When the bcc Mo Σ5 (310)[001] symmetrical tilt grain boundary containing Ta (replacing Mo, 3.19 solute atoms per nm²) is calculated with DFT (r2SCAN) (remark: the solute's site lies off the boundary plane), the nearest-neighbour Ta–Mo spacing (minimum) is 2.68 Å, the net atomic charge of the Ta solute from Bader analysis is 0.62 e and the change in grain boundary normal expansion with respect to the clean boundary is 0.06 Å.